Calculated properties

Compound	System	Method	Remark	Valence band maximum below the vacuum level [eV]
ordered Hf0.5Zr0.5S2	atomically thin sheet	PBEsol	-	6.4
ordered W0.5Mo0.5S2	atomically thin sheet	HSE03	-	6.1
MoSTe	atomically thin sheet, +1.5% in-plane biaxial strain	PBEsol	doubtful	4.5
W2MoTe2SSe3	atomically thin sheet, -0.75% in-plane biaxial strain	HSE06@PBE	doubtful	5.0
SnGeS2	sheet	r²SCAN	doubtful	5.3
tin selenide	atomically thin sheet	r²SCAN	-	4.7
Ta2NiO5	atomically thin sheet	PBEsol	-	6.2
tungsten diselenide	atomically thin sheet	rSCAN	-	5.4
GeSb2SeTe3	atomically thin sheet, εxx = +2%, other strain components zero, x ∥ shortest lattice vector	PBE	doubtful	5.8
SnGeSSe	atomically thin sheet, +2% in-plane biaxial strain	LAK	doubtful	4.9
Ge2SbScSe5	atomically thin sheet	WC	doubtful	5.0
VReS4	atomically thin sheet, uniaxially strained by +1.5% along a shortest lattice vector	optB88-vdW	-	5.6
MoSSe	atomically thin sheet	PBE	doubtful	5.3
gallium(II) sulfide	atomically thin sheet, +3.6% in-plane biaxial strain	PBE	-	6.1
bismuth selenide	atomically thin sheet	PBEsol	-	5.9
Sn3PbO4	atomically thin sheet, εyy = +1.6%, other strain components zero, y in-plane and ⊥ shortest lattice vector	HSE06@PBE	doubtful	6.0
SnPS3	sheet	PBE	-	5.8
SnPtS4	atomically thin sheet	PBE0@PBE	-	7.1
BaBi2Te4	atomically thin sheet	PBE	-	5.7
gallium telluride	atomically thin sheet, with the lattice vectors of GaSe	PBEsol	-	4.4
SnGeSeTe	sheet, +1.6% uniaxial strain in its plane, at right angles to a shortest lattice vector	rSCAN	doubtful	4.0
antimony trioxide	atomically thin sheet	PBEsol	-	5.7
Mo2SSe3	sheet	PBEsol	doubtful	5.7
molybdenum diselenide	atomically thin sheet, with the lattice vectors of MoS2	LDA	-	5.4